Calculations on the ZrPtSi(110) surface in #216 (thickness t = 10.7 Å) with DFT (PBEsol) yield a surface energy of 2.19 J/m².
Calculations on MoTe4Br in #2 with r²SCAN+D3(BJ) yield an a-axis lattice constant of 6.844 Å, a b lattice parameter of 7.873 Å, a length of lattice vector c of 7.927 Å, a density ρ of 6.249 g/cc, a ⟨dNN⟩ of 2.757 Å and a mean spacing of neighbouring layers of 6.573 Å.
Calculations on YScIn2N4 in #166 with DFT (PBEsol) yield a V/N of 12.6 Å³/atom.
With HSE06@PBE, we obtain for WMoO6 in #26 a computed lowest direct bandgap of 3.979 eV.
Calculations on Bi_Se (next to 2 Ta and 1 Zr) in a sheet of HfZrTaSe6 (1/18 substitution) with DFT (PBEsol) yield an electronic DOS in a window of about ±0.4 eV centered on the Fermi energy of 0.336 states/eV per atom.
With PBE+rVV10L, we obtain for a neutral Mo vacancy in WMoSe4 in P-6m2 (24-atom cell, from the pure elements) (remark: doubtful: it includes the strain energy of another functional's geometry) a formation energy of 5.05 eV.
Calculations on Ba2OI2 in #72 with B3LYP yield a computed largest gap near EF of 4.288 eV and a computed energy of the lowest unoccupied state relative to the highest occupied state of 4.288 eV.
With MACE-MPA-0 (machine-learned potential), we obtain for the (11-20) surface of FeCoSi4 in R-3m (5.7 Å film) a surface energy of 1.51 J/m².